Computed values

interface model of monoclinic HfO2(001) on a-SiO2, Hf atom (bonded to 1 H at 2.06 Å and 7 O at 2.08 to 2.48 Å; bonded to the added H; 4.0 Å into the monoclinic HfO2 from the interface) at interstitial H (charge -1; 4.2 Å into the monoclinic HfO2 from the interface) in a stack | PBEsol ΔSCF on HSE06 geometries (remark: atoms' shifts narrowly missed their lab check; one small model of the interface; the frozen core made Hf's shifts 21% too large in test molecules) | core-level Hf 4f binding-energy shift (relative to the same atom without the defect) -0.15 eV | initial-state part of the Hf 4f shift (relative to the same atom without the defect) -0.04 eV | final-state (screening) part of the Hf 4f shift (relative to the same atom without the defect) -0.11 eV